DFT results

Ag2HgGeS2Se2 (C2) | r²SCANh | calculated band gap: 0.89 eV
RbNa2AgS2 (Pnnm) | PBE0+SOC | calculated band gap: 3.77 eV
ordered BaSe0.25Te0.75 (Cmmm), biaxial ε∥ = -1.6%, (001) plane | HSE06 | calculated band gap: 2.34 eV
HfPt2SSe5 (P3m1), using the TiPt2SSe5 cell parameters | r²SCAN+D3(BJ) | calculated band gap: 0.19 eV
HfS2 (R-3m), +1% uniaxial strain along [0001] | evGW0@PBEsol (remark: doubtful: the step to a band edge, which was taken from another method's bands, may not hold here) | calculated band gap: 2.06 eV; vs experiment: unstrained HfS2 (phase not stated): band gap 1.96 eV (single crystal, 298 K, indirect, E perpendicular to c, optical transmission)
Al8NP7 (P-4m2) | HSE06 | calculated band gap: 1.61 eV
Ru4NiPd3P4 (P-43m) | PBEsol | calculated band gap: 0.00 eV
KAgZn3SO3 (Cm) | GW (G₀W₀@PBE) | calculated band gap: 1.60 eV
Cd3Zn3Te5Se (Cm), using the Pb3Zn3Te5Se cell parameters | SCAN0 | calculated band gap: 2.14 eV
MgNbPt2 (P4/mmm) | PBEsol | calculated band gap: 0.00 eV
α-carbon monoxide, under an applied pressure of 1.5 GPa | RS-DDH | calculated band gap: 11.06 eV
KInS (P2_1/m), biaxial ε∥ = +3%, (001) plane | HSE06 | calculated band gap: 1.32 eV
beryllium (P6_3/mmc), [0001], [11-20] shear strain component = +5.4% | HSE06 | calculated band gap: 0.00 eV; vs experiment: unstrained Be (P63/mmc): band gap 0 eV (a metal, no gap)
MgScNO (P4/mmm), under an applied pressure of 3 GPa | HSE06 | calculated band gap: 2.00 eV
CaBi2O6 (P-31m), biaxial ε∥ = -0.5%, (0001) plane | MGGAC | calculated band gap: 2.27 eV
NaLiAu2F8 (C2/m), +2.4% biaxial strain in the (001) plane | HSE06 | calculated band gap: 4.56 eV